Crystal, Case, Method, Remark, Bader charge on Ar [e], max. atomic displ. (host atoms) [Å], Strain energy E_strain of the host glass [eV]
non-crystalline Si2N2O, "one Ar atom, most stable site in a single supercell, center 2.67 Å from the nearest unperturbed host atom, shortest guest–host distance d(Ar–O) = 2.79 Å, static", r²SCAN+rVV10, a learned potential made the glass, -0.01, 0.12, 0.07
amorphous sp²-bonded BN, "one Ar atom, at one cell's bottleneck, in a ring of 8 B and 8 N atoms, centred 2.03 Å from the nearest atom of the undisturbed glass, closest contact Ar to B 2.45 Å, at the transition state", r²SCAN+rVV10, the glass is a bond-switching model, -0.02, 0.43, 0.79